Computed values

[r2SCAN] O vacancy with added 2 H near the interface of SiO2 on Si0.75Ge0.25(110) strained to Si, 0.3 Å into the a-SiO2 from interface 1 (remark: one site in one model; one charge is only metastable; the passivant doesn't stay bonded at the defect; the same calculation in HSE06 missed its lab check): transition level above valence band of Si0.75Ge0.25 (+2/0) = -1.53 eV, transition level above valence band of Si0.75Ge0.25 (+1/0) = -3.26 eV